Simulation summary

compound; symmetry; method; net magnetic moment [μB/atom]
Cs2LiAuF6; P4/mmm, no. 123; r²SCAN; 0.00
NH6B; Pmn2_1, no. 31; PBE; 0.00